With r²SCAN ΔSCF on r²SCAN+rVV10 geometries, we obtain for a surface Mg atom (bonded to 5 O, and to Cl of the adsorbate; 0.1 Å above the adsorbate-free surface's top heavy atom; one of 3 alike) beside intact adsorbed Si2Cl6 on clean (100) surface of MgO (at a coverage of 0.71/nm²) (remark: its lab check passed, but had no case like this; its calibration, in a metal, may not carry over; a bond of the surface opens) a BE(Mg 2p3/2) relative to E_vac of the surface prior to adsorption (single-line experimental calibration) of 53.91 eV.